First-principles data

Compound	Symmetry	Functional	Magnetic moment per atom [μB per atom]
Ba8Bi2O11	P21/c	r²SCAN	0.00